Calculated properties

Compound, Symmetry, Theory, Remark, Magnetic moment [μB/atom]
CeThCN, R3m, r2SCAN, the magnetic order is undecided, 0.00
SrCu2As2, I4/mmm, r2SCAN, -, 0.00
zinc orthotellurate, R-3, HSE06, -, 0.00
HfFeAl, Cmcm, r2SCAN, -, 0.48